{"formula": "rutile GeO₂ (P42/mnm) doped with Ti on 2.08% of the Ge sites (7.5×10²⁰ cm⁻³)", "case": "periodic dopants in the neutral charge state, lattice vectors of the r2SCAN-relaxed undoped host, spin-orbit effects omitted", "xc": "LAK on r²SCAN geometries", "remark": "not checked against measurements", "computed mean in-gap impurity-band position ⟨EIB⟩ − E_VBM [eV]": 2.90, "computed minimum energy E_min of the impurity-derived gap states (vs. VBM) [eV]": 2.90, "computed in-gap impurity band maximum above the valence band edge [eV]": 2.90, "electron occupancy of the impurity band in the bandgap [%]": 0.0, "degree of localisation on Ti of the impurity band in the gap [%]": 86, "percentage of the dopant-induced band in the gap residing on the atoms next to titanium [%]": 2}
{"formula": "CdTe (F-43m) with Sb on 1.56% of the Te sites (2.3×10²⁰ cm⁻³)", "case": "periodic array of neutral dopants, at the undoped r2SCAN+rVV10 lattice, no spin-orbit coupling", "xc": "TASK on r²SCAN geometries", "remark": "not checked against measurements; its carriers are neither clearly free nor bound; the valence band edge is ill-defined", "computed mean in-gap impurity-band position ⟨EIB⟩ − E_VBM [eV]": 0.07, "computed minimum energy E_min of the impurity-derived gap states (vs. VBM) [eV]": 0.04, "computed in-gap impurity band maximum above the valence band edge [eV]": 0.13, "electron occupancy of the impurity band in the bandgap [%]": 72, "degree of localisation on Sb of the impurity band in the gap [%]": 19, "percentage of the dopant-induced band in the gap residing on the atoms next to antimony [%]": 10}
{"formula": "GaSb (F-43m) with O on 6.25% of the Sb sites (1.1×10²¹ cm⁻³)", "case": "periodic array of neutral dopants, at the undoped r2SCAN+rVV10 lattice, site symmetry 3m, no spin-orbit coupling", "xc": "TASK on r²SCAN geometries", "remark": "not checked against measurements; another form is close in energy, and other methods may prefer it; its carriers are neither clearly free nor bound", "computed mean in-gap impurity-band position ⟨EIB⟩ − E_VBM [eV]": 0.87, "computed minimum energy E_min of the impurity-derived gap states (vs. VBM) [eV]": 0.01, "computed in-gap impurity band maximum above the valence band edge [eV]": 1.13, "electron occupancy of the impurity band in the bandgap [%]": 50, "degree of localisation on O of the impurity band in the gap [%]": 5, "percentage of the dopant-induced band in the gap residing on the atoms next to oxygen [%]": 29}
{"formula": "SiGe (F-43m) with O on 3.12% of the Si sites (7.3×10²⁰ cm⁻³)", "case": "ordered alloy, periodic array of neutral dopants, at the undoped r2SCAN lattice, site symmetry 3m, no spin-orbit coupling", "xc": "TASK on r²SCAN geometries", "remark": "not checked against measurements; another form is close in energy, and other methods may prefer it", "computed mean in-gap impurity-band position ⟨EIB⟩ − E_VBM [eV]": 0.88, "computed minimum energy E_min of the impurity-derived gap states (vs. VBM) [eV]": 0.44, "computed in-gap impurity band maximum above the valence band edge [eV]": 1.04, "electron occupancy of the impurity band in the bandgap [%]": 0.0, "degree of localisation on O of the impurity band in the gap [%]": 6, "percentage of the dopant-induced band in the gap residing on the atoms next to oxygen [%]": 45}
{"formula": "4H-SiC (P63mc) with Bi on 1.56% of the C sites (7.6×10²⁰ cm⁻³)", "case": "periodic array of neutral dopants, site beside 4 Si (hexagonal), at the undoped r2SCAN lattice, site symmetry 3m, no spin-orbit coupling", "xc": "LAK on r²SCAN geometries", "remark": "not checked against measurements; another form is close in energy, and other methods may prefer it; its carriers are neither clearly free nor bound; the valence band edge is ill-defined", "computed mean in-gap impurity-band position ⟨EIB⟩ − E_VBM [eV]": 0.27, "computed minimum energy E_min of the impurity-derived gap states (vs. VBM) [eV]": 0.00, "computed in-gap impurity band maximum above the valence band edge [eV]": 0.60, "electron occupancy of the impurity band in the bandgap [%]": 100, "degree of localisation on Bi of the impurity band in the gap [%]": 28, "percentage of the dopant-induced band in the gap residing on the atoms next to bismuth [%]": 14}
{"formula": "heavily selenium-doped 4H-SiC (P6_3mc) with 1.56% silicon-site substitution (7.6×10²⁰ cm⁻³)", "case": "neutral dopant in a periodic supercell, quasi-cubic site with 4 C neighbors, undoped r2SCAN lattice parameters, 3m site symmetry, without SOC", "xc": "LAK on r²SCAN geometries", "remark": "not checked against measurements; another form is close in energy, and other methods may prefer it", "computed mean in-gap impurity-band position ⟨EIB⟩ − E_VBM [eV]": 2.12, "computed minimum energy E_min of the impurity-derived gap states (vs. VBM) [eV]": 1.80, "computed in-gap impurity band maximum above the valence band edge [eV]": 2.26, "electron occupancy of the impurity band in the bandgap [%]": 100, "degree of localisation on Se of the impurity band in the gap [%]": 21, "percentage of the dopant-induced band in the gap residing on the atoms next to selenium [%]": 46}
{"formula": "Ge_Zn-doped Zn₂SnO₄ (P₄₁₂₂) at 12.5% site fraction, 3.1×10²¹ Ge/cm³", "case": "charge-neutral periodic doping, site bonded to 4 oxygen atoms, cell fixed to the undoped r2SCAN lattice, dopant site symmetry 2, no spin-orbit interaction", "xc": "r2SCAN", "remark": "not checked against measurements; another form is close in energy, and other methods may prefer it", "computed mean in-gap impurity-band position ⟨EIB⟩ − E_VBM [eV]": 1.90, "computed minimum energy E_min of the impurity-derived gap states (vs. VBM) [eV]": 0.81, "computed in-gap impurity band maximum above the valence band edge [eV]": 2.42, "electron occupancy of the impurity band in the bandgap [%]": 100, "degree of localisation on Ge of the impurity band in the gap [%]": 30, "percentage of the dopant-induced band in the gap residing on the atoms next to germanium [%]": 49}
{"formula": "Si-doped 2H-WS₂ (P63/mmc) with 2.08% of S sites substituted (7.7×10²⁰ cm⁻³)", "case": "bulk layered material, ordered neutral dopants, lattice constants fixed at pristine r2SCAN+rVV10 values, SOC neglected", "xc": "r²SCAN on r²SCAN+rVV10 geometries", "remark": "not checked against measurements; the valence band edge is ill-defined", "computed mean in-gap impurity-band position ⟨EIB⟩ − E_VBM [eV]": 0.14, "computed minimum energy E_min of the impurity-derived gap states (vs. VBM) [eV]": 0.05, "computed in-gap impurity band maximum above the valence band edge [eV]": 0.34, "electron occupancy of the impurity band in the bandgap [%]": 0.0, "degree of localisation on Si of the impurity band in the gap [%]": 22, "percentage of the dopant-induced band in the gap residing on the atoms next to silicon [%]": 22}